Simulation summary

YAlN2 (P-4m2), neutral Y vacancy, 32-atom cell
functional: DFT (PBEsol)
total spin moment ms of the cell: 2.999 μB
largest local spin magnetic moment μ_spin: 0.447 μB

Zn2PN3 (Cmc21), Ni substituting for P, 25% Ni
functional: DFT-LDA
total spin moment ms of the cell: 0.999 μB
largest local spin magnetic moment μ_spin: 0.501 μB

LiInSi2O6 (C2/c), Sn substituting for In, 1 in 4
functional: DFT (PBEsol)
total spin moment ms of the cell: 0.926 μB
largest local spin magnetic moment μ_spin: 0.198 μB

SrCaNI (P6̄m2), substitutional sulfur on the iodine site (next to 6 Ca), 1 in 8
functional: DFT (PBEsol)
total spin moment ms of the cell: 1 μB
largest local spin magnetic moment μ_spin: 0.244 μB

Al₄CO₄ (aluminium tetraoxycarbide) (Cmc2₁), substitutional bromine on the carbon site, 1 in 6
functional: r2SCAN+D4
total spin moment ms of the cell: 1 μB
largest local spin magnetic moment μ_spin: 0.088 μB

M-europium tantalate, neutral tantalum vacancy defect, 24-atom cell
functional: HSE06 hybrid DFT
total spin moment ms of the cell: 19 μB
largest local spin magnetic moment μ_spin: 5.924 μB

BaSn₂O₃ (Pca2₁), substitutional nitrogen on the oxygen site (site 2 of 3), 1 in 12
functional: PBEsol+D3(BJ)
remark: doubtful: the moment doesn't fit the electron count, so bands are partly filled on this k-mesh
total spin moment ms of the cell: 0.634 μB
largest local spin magnetic moment μ_spin: 0.141 μB

CdMnBr₄ (R3̄m), neutral cadmium vacancy defect, 24-atom cell
functional: rev-vdW-DF2
remark: doubtful: the moment doesn't fit the electron count, so bands are partly filled on this k-mesh
total spin moment ms of the cell: 19.51 μB
largest local spin magnetic moment μ_spin: 4.347 μB

BaGa2O4 (Ama2), neutral Ga vacancy, 42-atom cell
functional: DFT (PBEsol)
total spin moment ms of the cell: 1 μB
largest local spin magnetic moment μ_spin: 0.345 μB

Cu2CdSiS4 (Pmn21), Fe substituting for Si, 1 in 4
functional: SOGGA
total spin moment ms of the cell: 4.001 μB
largest local spin magnetic moment μ_spin: 3.178 μB

MgZn₅S₅Te (P3m1), substitutional arsenic on the sulfur site (site 5 of 5), 1 in 15
functional: r2SCAN meta-GGA
remark: doubtful
total spin moment ms of the cell: 0.500 μB
largest local spin magnetic moment μ_spin: 0.064 μB

Na₂TlInS₄ (P2/m), substitutional cadmium on the thallium site, 1 in 4
functional: DFT (PBEsol)
total spin moment ms of the cell: 0.960 μB
largest local spin magnetic moment μ_spin: 0.086 μB

CeAgPb (P6₃mc), substitutional antimony on the lead site, 1 in 12
functional: r2SCAN meta-GGA
total spin moment ms of the cell: 13.26 μB
largest local spin magnetic moment μ_spin: 1.069 μB

bridgmanite (MgSiO3) (Pnma), Pt substituting for Mg, 1 in 8
functional: mBEEF
total spin moment ms of the cell: 1.999 μB
largest local spin magnetic moment μ_spin: 1.356 μB

BaH₂O₇Br₂ (C2/c), neutral bromine vacancy defect, 24-atom cell
functional: DFT (PBEsol)
total spin moment ms of the cell: 1 μB
largest local spin magnetic moment μ_spin: 0.303 μB

Fe₂PtNi (I4/mmm), neutral iron vacancy defect, 32-atom cell
functional: HISS
remark: doubtful
total spin moment ms of the cell: 57.29 μB

RaPo₃ (P4/mbm), substitutional arsenic on the polonium site (6-fold site), 1 in 24
functional: r2SCAN meta-GGA
remark: doubtful: the moment doesn't fit the electron count, so bands are partly filled on this k-mesh
total spin moment ms of the cell: 0.763 μB
largest local spin magnetic moment μ_spin: 0.241 μB

Rb₂FeI₄ (P2₁), neutral rubidium vacancy defect (7-fold site), 28-atom cell
functional: DFT (PBEsol)
total spin moment ms of the cell: 17 μB
largest local spin magnetic moment μ_spin: 3.411 μB

Rb₄K₂Fe₂O₅ (Cm), neutral oxygen vacancy defect (site 2 of 3), 26-atom cell
functional: r2SCAN+rVV10
total spin moment ms of the cell: 2 μB
largest local spin magnetic moment μ_spin: 3.247 μB

VPd₃ (Pm3̄m), substitutional rhodium on the vanadium site, 1 in 8
functional: DFT (PBEsol)
remark: doubtful
total spin moment ms of the cell: 7.723 μB

CdI₂ (cadmium diiodide), substitutional tellurium on the iodine site in a sheet, 1 in 24
functional: GAM
total spin moment ms of the cell: 1 μB
largest local spin magnetic moment μ_spin: 0.263 μB

Sc₂CdSnO₆ (R3), substitutional titanium on the scandium site (site 2 of 2), 1 in 8
functional: mBEEF
total spin moment ms of the cell: 0.926 μB
largest local spin magnetic moment μ_spin: 0.859 μB

monoclinic indium orthotantalate, substitutional nickel on the indium site, 1 in 4
functional: DFT (PBEsol)
total spin moment ms of the cell: 1 μB
largest local spin magnetic moment μ_spin: 0.768 μB

Ca₂SnO₄ (dicalcium stannate) (Pbam), substitutional gallium on the tin site, 1 in 8
functional: r2SCAN+rVV10
total spin moment ms of the cell: 1 μB
largest local spin magnetic moment μ_spin: 0.129 μB